Q: What does rev-vdW-DF2 give for SiH(CH$_3$)$_3$ on CH$_3$-precovered Mo(110) (7.1 CH$_3$/nm²) (A = 1.12 nm²)?
A: The length of the C–Si bond in the adsorbed state is 1.88 angstrom and the length of the Si–H bond in the adsorbed state is 1.50 angstrom.

Q: What does HSE06 give for Er on Al's site in rhombohedral LaAlO3 (R-3c)?
A: The maximum stable charge state is 1 e and the q$_{min}$ (lowest stable charge state) is 0.00 e.

Q: What does r2SCAN+rVV10//rev-vdW-DF2 give for ZrI$_4$* + AlH$_3$* → AlH$_3$I* + ZrI$_3$* on the Al-terminated D023 ZrAl$_3$(110) surface (remark: this method puts whole depositions too far uphill)?
A: The reaction energy relative to isolated adsorbed species, without coadsorbate interactions is 0.46 eV.

Q: What does LAK on r2SCAN geometries give for 4H-SiC (P63mc) with O on 6.25% of the Si sites (3.0×10²¹ cm⁻³) (periodic array of neutral dopants, site beside 4 C (quasi-cubic), at the undoped r2SCAN lattice, site symmetry m, no spin-orbit coupling) (remark: not checked against measurements; the structure may be peculiar to so small a cell; another form is close in energy, and other methods may prefer it; the valence band edge is ill-defined)?
A: The calculated mean height above the valence band edge of the impurity band in the forbidden gap is 0.22 eV, the calculated onset of the in-gap impurity band (VBM set to zero) is -0.03 eV, the calculated top of the impurity band in the band gap, measured from the valence band maximum is 0.54 eV, the electron filling of the in-gap dopant band is 100 %, the proportion of the impurity-induced gap states residing on oxygen is 35 % and the total projected weight of the in-gap impurity states on O's neighbors is 25 %.

Task: estimate the LDA result for polar Pca2₁ ZrO$_2$ with cation-site Al and anion-site H fractions of 6.25% and 3.12% respectively (fully relaxed, single Zr$_{30}$Al$_2$O$_{62}$H$_2$ SQS) (remark: not checked against measurements).
Answer: calculated E$_g$ (counting any defect levels) 3.69 eV

Q: What does PBEsol ΔSCF on r2SCAN+rVV10 geometries give for an F atom (bonded to Mo; F-Mo 1.85 Å) of intact adsorbed MoF6 on clean GaN(10$\bar{1}$0) slab (surface concentration Γ = 1.01 nm⁻²) (remark: not checked against measurements; less sure, as electrons probably drifted into a level that the hole pulls down)?
A: The F 1s XPS chemical shift referenced to the F atom bonded to Mo in the free MoF$_6$ molecule is -3.95 eV.

Q: What does PBEsol on r2SCAN geometries give for a single interstitial Ge atom in a-Zr$_{41}$Si$_{11}$N$_{48}$ (seeded in the largest open-volume sites and relaxed, site-averaged) (remark: the same calculation in r2SCAN missed its lab check; a learned potential made the glass; an estimate, as the glass settled further at some sites; single hops understate the barrier to diffusion)?
A: The solution energy at the easiest hop's saddle against bulk Ge is 1.12 eV.

Q: What does HSE06 give for an aluminum dopant on a boron site in h-boron nitride (P6$_3$/mmc) (at the measured lattice, charge -1, spin 1/2, about Cs symmetry, nucleus: B with 3 N at 1.49 to 1.50 Å, with the most spin) (remark: this charge is never the stable one; in a test radical the isotropic part was over 25% off the all-electron value)?
A: The ¹¹B isotropic HFCC is 48.7 MHz and the ¹¹B anisotropic hyperfine constant b (A∥ = a + 2b) is 20.7 MHz.